Computed values

We ran r2SCAN+rVV10 shifted to the HSE06 gap on Y2S3 in C2/m and found that its n(589 nm, E ⊥ ab) is 2.47, its real part of the refractive index for E ∥ b at 589 nm is 2.50 and its index of refraction for a-polarized light (589 nm) is 2.51. Experimentally, Y2S3 (P21/m) has a refractive index of 2.61 (at 589 nm, only one index listed).
When LaY2Co in Cmcm is calculated with r2SCAN meta-GGA, the mean Bader atomic volume of lanthanum is 31.6 Å3, the mean Bader atomic volume of yttrium is 25.1 Å3 and the mean Bader atomic volume of cobalt is 29.3 Å3.
We ran r2SCAN+rVV10 on SrBiSb in Cmcm and found that its mass density is 7.19 g/cm³.
We ran r2SCAN meta-GGA on Y2Pt2Ge in C2/c and found that its ⟨q_Bader⟩(Y) is 1.73 e, its ⟨q_Bader⟩(Pt) is -1.46 e and its ⟨q_Bader⟩(Ge) is -0.53 e.
We ran r2SCAN+rVV10 on C8H18N4O6 in P21/c and found that its electron density-of-states effective mass is 6.7 mₑ, its effective DOS Nc (T = 300 K) is 4.4e+20 per cm³, its energy offset of the second conduction band from the first is 0.00 eV, its hole effective mass is 18 mₑ, its hole DOS mass mdh is 16 mₑ and its effective DOS Nv (T = 300 K) is 1.6e+21 per cm³.
We ran r2SCAN+U+rVV10 shifted to the HSE06 gap on MgMnI4 in C2/m and found that its photon energy hν at the 1 per micron onset of direct absorption is 4.13 eV, its calculated absorption onset relative to the band gap is 0.51 eV, its photon energy hν at the 10 per micron onset of direct absorption is 4.68 eV, its α_dir(589 nm) is 0.00 per μm and its ideal solar cell efficiency for a 0.5 μm thick absorber with direct absorption only is 0.0 %.
We ran r2SCAN+rVV10 on K4PdP2S8 in P-1 and found that its phosphorus electric field gradient (Vzz) is 2.34 ×10²¹ V/m² and its P quadrupolar asymmetry parameter ηQ is 0.91.
When PdIr2O6 in P321 is calculated with r2SCAN meta-GGA, the volume per atom is 10.5 Å^3/atom.